First-principles data

We ran r2SCAN+rVV10 on 197Au Mössbauer spectroscopy of La₆Au₂NS (space group P2₁/c) and found that its ΔEQ(Au) is 1.78 mm/s, its Vzz(Au) is 16.2 ×10²¹ V/m² and its η of the EFG at Au is 0.46. When Co2Ni8Zn (space group C2/m) is calculated with r2SCAN+SOC, the orbital moment μL of Co for spins parallel to [1 0 0.44] is 0.081 μ_B. We ran DFT-HSE06 on interstitial Pb in rocksalt PbTe (remark: further charges may be stable) and found that its (2+/0) thermodynamic transition level above the valence band edge is 0.98 eV and its (2+/0) thermodynamic transition level below the conduction band edge is 0.17 eV. When Ca₂Ta₂VO₈ (space group C2/c) is calculated with r2SCAN+SOC, the orbital moment μL of V for spins parallel to [−0.38 0 1] is -0.048 μ_B. We ran r2SCAN+U on Cu₆CrO₈ (space group Pm3̄) (T = 300 K) and found that its phonon frequency at 50% of cumulative κ_lat (grain size 100 nm) is 88 cm^-1 and its phonon frequency at 90% of cumulative κ_lat (grain size 100 nm) is 221 cm^-1. We ran GW (G0W0 from HSE06) on Ag2SnTe2Se (space group Cmc21) and found that its calculated minimum vertical gap between the valence and conduction bands is 0.77 eV. We ran r2SCAN+rVV10 on Tl₂AuTaS₄ (space group Fddd) and found that its Vzz(Au) is -14.1 ×10²¹ V/m², its η of the EFG at Au is 0.29, its Au quadrupolar coupling constant CQ (absolute value) is 186 MHz and its highest pure quadrupole resonance frequency of gold is 94.3 MHz. When GaAl₂Sb₃ (space group Cc) is calculated with r2SCAN+rVV10, the rms vibrational amplitude of Ga in the a direction at 298 K is 0.106 Å, the b-axis RMS displacement of Ga at 298 K is 0.105 Å, the √⟨u_c²⟩ of Ga at 298 K is 0.105 Å, the rms vibrational amplitude of Al in the a direction at 298 K is 0.104 Å, the b-axis RMS displacement of Al at 298 K is 0.104 Å and the √⟨u_c²⟩ of Al at 298 K is 0.104 Å. When Mn2NiIr (space group I-4m2) is calculated with DFT-r2SCAN, the Vzz(Ir) is -5.03 ×10²¹ V/m² and the η of the EFG at Ir is 0.43. When Fe₂CoNi₅ (space group Pbam) is calculated with r2SCAN+SOC, the magnetocrystalline anisotropy coefficient is 0.042 MJ/m³ and the magnetocrystalline anisotropy energy is 0.0029 meV per magnetic atom. When ZnAl₂S₄(100) on a CsCuO(100) substrate is calculated with r2SCAN+rVV10, the interfacial work of separation is 1.02 J m-2 and the interface dipole (ID) is 2.80 eV. We ran DFT-r2SCAN on CuMg₂AlSe₄ (space group I4̄2m) and found that its largest electro-optic tensor element rij is 0.19 pm/V, its largest product of the cubed refractive index and the Pockels coefficient is 2.47 pm/V and its largest electro-optic n³r normalised to the permittivity along the field is 0.33 pm/V. When Mg3Ir2Ga (space group Fd-3m) is calculated with DFT-r2SCAN, the Vzz(Ir) is -16.7 ×10²¹ V/m² and the η of the EFG at Ir is 0.00. When Zn₂Sn₂Sb₃P (space group C2) is calculated with r2SCAN+SOC (remark: The undoped crystal's own electrons and holes change the coefficient by 10 μV/K or more up to 10¹⁹ per cm³ at 600 K and up to 10¹⁹ at 900 K, and the second set's often at heavier doping and lower temperature too. Those values, of which some even have their sign reversed, hang on the gap, and on giving electrons and holes the same relaxation time. r2SCAN usually makes a gap too narrow. HSE06 gives these bands a gap of 0.55 eV), the intrinsic Seebeck coefficient at 300 K with DOS scattering is -194 μV/K. When CrNiRhPt (space group Pmmm) is calculated with r2SCAN+SOC, the orbital magnetic moment of nickel with spins along the b axis is 0.044 μ_B, the orbital magnetic moment of rhodium with spins along the b axis is 0.058 μ_B and the mL(Ni) with spins along the c direction is 0.032 μ_B. When botallackite (Cu₂(OH)₃Cl) (T = 300 K) is calculated with r2SCAN+rVV10, the lattice thermal conductivity along the a axis is 2.0 W/(m K) and the phonon thermal conductivity parallel to c is 4.5 W/(m K). When AgTcO₄F (space group P1̄) is calculated with r2SCAN+rVV10, the energy separation to the next valence band of the same spin is 0.05 eV. When SrZn (space group Cmcm) is calculated with DFT-r2SCAN, the Zn quadrupolar coupling constant CQ (absolute value) is 10.0 MHz and the highest pure quadrupole resonance frequency of zinc is 2.90 MHz. We ran r2SCAN+SOC on YVFe₂ (space group P4/mmm) and found that its mL(Y) with spins along the c direction is -0.006 μ_B, its mL(Fe) with spins along the c direction is 0.065 μ_B and its orbital magnetic moment of yttrium with spins along the a axis is -0.009 μ_B. When BaAu₂Si₂ (space group I4/mmm) is calculated with DFT-r2SCAN, the Vzz(Au) is -2.94 ×10²¹ V/m², the η of the EFG at Au is 0.00, the Au quadrupolar coupling constant CQ (absolute value) is 38.9 MHz and the highest pure quadrupole resonance frequency of gold is 19.4 MHz. When V₂Pd₉Pt (space group P4/mmm) is calculated with r2SCAN+SOC, the magnetocrystalline anisotropy coefficient is 0.29 MJ/m³ and the magnetocrystalline anisotropy energy is 0.16 meV per magnetic atom. We ran r2SCAN+rVV10 on Na₂MgPaSe₄ (space group P2/m) and found that its average Bader volume per Na atom is 9.5 Å³, its average Bader volume per Mg atom is 6.4 Å³, its average Bader volume per Pa atom is 21.0 Å³ and its average Bader volume per Se atom is 37.7 Å³. We ran r2SCAN with HSE06 band edges on interstitial Ca in Sr₂CaO₃ (space group P3̄m1) (at the defect's most favorable μ limit) (remark: further charges may be stable) and found that its defect formation energy with EF halfway between the VBM and CBM is 1.99 eV. When the 193Ir Mössbauer spectrum of BaLaIr4Ge4 (space group P4/mmm) is calculated with DFT-r2SCAN, the ΔEQ(Ir) is 0.12 mm/s, the Vzz(Ir) is 0.75 ×10²¹ V/m² and the η of the EFG at Ir is 0.39.